crystal & symmetry & theory & position of the reflectivity dip [nm] & reflectivity at the dip [%] \\
\hline
Sc$_{3}$AuAl$_{3}$Ge$_{2}$ & P-62m, hexagonal & r²SCAN & 390 & 45 \\
Sc$_{6}$MgRh$_{5}$ & Immm, orthorhombic & r²SCAN & 480 & 33 \\